DFT results

Formula; Symmetry; Functional; Rigidity modulus μ of the isotropic aggregate [GPa]; Isotropic modulus of elasticity E [GPa]; Polycrystalline Poisson's ratio ν
MgIn2S4; Imma; AM05; 26.9; 71.5; 0.329